First-principles data

## Mg2Cu3Sb in R-3m, No. 166
r²SCAN results
wavenumber of the lowest-lying optical phonon at the Brillouin zone centre (negative if imaginary): 60.45 1/cm

## SrMgAgSn2 in I-4m2, No. 119
r²SCAN results
volume per atom: 26.5 Å3/atom

## RbCa2Cl5 in Immm, No. 71, shear strain of +3.6% between the [010] and [100] directions
PET-OMAD-S (machine-learned potential) results
ΔE vs. the undeformed cell: 0.840 meV atom⁻¹
shear stress component: 0.284 GPa

## SnSe2 in I-42d
r²SCAN results
remark: without LO-TO splitting
highest Γ-point phonon frequency: 243 1/cm

## Rb4BeAs2 in R-3m, No. 166
SevenNet-l3i5 (machine-learned potential) results
remark: without LO-TO splitting
highest Γ-point phonon frequency: 820 1/cm

## GaAlB3N5 in R3m, +0.75% biaxial strain in the (0001) plane
r²SCAN results
a-axis length: 2.828 angstrom
cell length c: 34.46 angstrom
crystallographic density Dx: 4.158 g/cm³
average nearest-neighbor distance ⟨dNN⟩: 1.624 angstrom
shortest Al–neighbor distance in the first coordination shell: 1.792 angstrom
largest Al–ligand distance in the first coordination shell: 1.875 angstrom

## YVOSe2 in C2/m, No. 12
PBEsol+DMFT results
maximum dynamically screened moment of a d shell in the paramagnetic state: 2.163 Bohr magnetons
largest instantaneous d-electron local moment: 2.465 Bohr magnetons

## Hf4C2SbP in P-6m2
PET-OMat-S (machine-learned potential) results
arithmetic mean of the Voigt and Reuss shear moduli: 88.55 GPa
isotropic Young's modulus in the Voigt–Reuss–Hill (VRH) scheme: 224.3 GPa
single-crystal elastic constant C11: 260.3 GPa
single-crystal elastic constant C12: 102.8 GPa
single-crystal elastic constant C13: 109.8 GPa
single-crystal elastic constant C33: 275.6 GPa

## Cd4MgSeTe4 in I-4m2, No. 119
GGA-PBEsol results
bulk modulus: 42 GPa

## Sc4P3S in Cmmm, No. 65
r²SCAN results
formation enthalpy: -1.88 eV per atom

## Ti2NbSi2 in P4/mbm, -1.5% uniaxial strain along [110]
PET-OMat-S (machine-learned potential) results
ΔE vs. the undeformed cell: 3.040 meV atom⁻¹
uniaxial stress (tension positive): -4.059 GPa

## CuNiGe3O8 in Cm
HISS results
theoretical band gap: 4.70 eV

## KBC in P63/mmc, No. 194
LAK results
formation enthalpy: 0.14 eV per atom

## AgCdAlSe3 in Cm, No. 8
r²SCAN results
remark: doubtful
directionally averaged hole effective mass (harmonic mean): 0.897 m₀

## zinc-blende InP in F-43m, +2% biaxial strain in the (110) plane, other dimensions held
r²SCAN0 results
theoretical minimum direct energy gap: 2.106 eV
ΔE vs. the undeformed cell: 10.41 meV atom⁻¹
mean in-plane stress σ∥ (positive = tensile): 3.308 GPa
observed: unstrained InP (sphalerite, F-43m): band gap = 1.35 eV (at Γ)

## CuAl3Ga2O8 in Imm2, No. 44
HSE results
remark: doubtful: it includes the strain energy of another functional's geometry
E_mix (ref. CuGa5O8 and CuAl5O8, both F-43m): 27.77 meV atom⁻¹